DFT results

Q: What does HSE give for AlIn4P3Sb2 (Imm2) (constrained to the In4AlAs3Sb2 lattice)?
A: The calculated band gap is 0.40 eV.

Q: What does HSE give for Ir3MoTi4 (I4/mmm)?
A: The calculated band gap is 0.00 eV.